Calculations on CoGeTe in Pbca with r2SCAN yield an average Bader volume per Co atom of 12.4 Å^3, an average Bader volume per Ge atom of 16.5 Å^3 and an average Bader volume per Te atom of 24.4 Å^3.
With r2SCAN, we obtain for Mg4Rh2Ag3 in P-3m1 an average Bader volume per Mg atom of 5.7 Å^3, an average Bader volume per Rh atom of 27.0 Å^3 and an average Bader volume per Ag atom of 23.2 Å^3.
With r2SCAN, we obtain for YMn6Co6 in Immm an average Bader volume per Y atom of 14.4 Å^3, an average Bader volume per Mn atom of 13.0 Å^3 and an average Bader volume per Co atom of 13.8 Å^3.
Calculations on Mn1 O4 V1 in C2/m with r2SCAN+U yield an average Bader volume per Mn atom of 8.1 Å^3, an average Bader volume per V atom of 6.8 Å^3 and an average Bader volume per O atom of 13.9 Å^3.
Calculations on Bi1 Ca2 Pd2 in Immm with r2SCAN yield an average Bader volume per Ca atom of 14.5 Å^3, an average Bader volume per Pd atom of 26.9 Å^3 and an average Bader volume per Bi atom of 34.7 Å^3.
Calculations on Cu1 In2 Mg2 in Ibam with r2SCAN yield an average Bader volume per Mg atom of 9.9 Å^3, an average Bader volume per Cu atom of 21.4 Å^3 and an average Bader volume per In atom of 32.0 Å^3.
With r2SCAN, we obtain for Zr2Pt2GaSb in I-42d an average Bader volume per Zr atom of 14.5 Å^3, an average Bader volume per Pt atom of 26.3 Å^3, an average Bader volume per Ga atom of 17.7 Å^3 and an average Bader volume per Sb atom of 24.9 Å^3.
With r2SCAN, we obtain for Mg2TcGa3 in R-3m an average Bader volume per Mg atom of 6.5 Å^3, an average Bader volume per Tc atom of 25.3 Å^3 and an average Bader volume per Ga atom of 20.7 Å^3.
Calculations on Au4 Ru1 Sc5 in P4/mmm with r2SCAN yield an average Bader volume per Sc atom of 10.8 Å^3, an average Bader volume per Ru atom of 24.6 Å^3 and an average Bader volume per Au atom of 27.2 Å^3.
With r2SCAN, we obtain for Be1 Cd1 S2 in P-4m2 an average Bader volume per Cd atom of 19.4 Å^3, an average Bader volume per Be atom of 2.2 Å^3 and an average Bader volume per S atom of 27.9 Å^3.
With r2SCAN+rVV10, we obtain for C<sub>6</sub>H<sub>2</sub>K<sub>2</sub>N<sub>2</sub>O<sub>4</sub> in Pnma an average Bader volume per K atom of 18.5 Å^3, an average Bader volume per C atom of 7.3 Å^3, an average Bader volume per O atom of 16.6 Å^3, an average Bader volume per N atom of 14.8 Å^3 and an average Bader volume per H atom of 5.4 Å^3.
With r2SCAN+rVV10, we obtain for C<sub>19</sub>H<sub>15</sub>N<sub>2</sub>P in P-1 an average Bader volume per C atom of 11.3 Å^3, an average Bader volume per H atom of 6.4 Å^3, an average Bader volume per P atom of 17.7 Å^3 and an average Bader volume per N atom of 18.5 Å^3.
With r2SCAN, we obtain for Cl1 Eu1 F1 in P4/nmm an average Bader volume per Eu atom of 18.3 Å^3, an average Bader volume per Cl atom of 27.2 Å^3 and an average Bader volume per F atom of 12.7 Å^3.
With r2SCAN, we obtain for Mg1 Zn1 Zr1 in P4mm an average Bader volume per Mg atom of 12.7 Å^3, an average Bader volume per Zr atom of 22.0 Å^3 and an average Bader volume per Zn atom of 23.7 Å^3.
With r2SCAN+rVV10, we obtain for C<sub>4</sub>H<sub>6</sub>Cl<sub>2</sub>N<sub>2</sub>OV in P-1 an average Bader volume per V atom of 8.1 Å^3, an average Bader volume per C atom of 9.8 Å^3, an average Bader volume per O atom of 16.9 Å^3, an average Bader volume per N atom of 18.4 Å^3, an average Bader volume per H atom of 5.6 Å^3 and an average Bader volume per Cl atom of 31.1 Å^3.
With r2SCAN+rVV10, we obtain for Hg1 La1 Rb1 S3 in Cmcm an average Bader volume per Rb atom of 28.3 Å^3, an average Bader volume per La atom of 20.9 Å^3, an average Bader volume per Hg atom of 23.4 Å^3 and an average Bader volume per S atom of 33.0 Å^3.